Calculated properties

| Compound | Case | Theory | Remark | Change in adsorption energy relative to the clean surface (positive = weaker binding) [eV] |
|---|---|---|---|---|
| CO2 on CO-precovered Mo(110) (10.7 CO/nm²) | surface cell area 1.12 nm² | optB88-vdW//rev-vdW-DF2 | the same calculation in rev-vdW-DF2 missed its lab check on clean surfaces; it binds differently on the clean surface | 1.35 |
| NH2(ad) on a Ru(0001) slab preloaded with 1.3 C5H4Et groups per nm² | surface cell area 1.59 nm² | optB88-vdW//rev-vdW-DF2 | the same calculation in rev-vdW-DF2 missed its lab check on clean surfaces; the clean surface's cell may differ in width | 0.10 |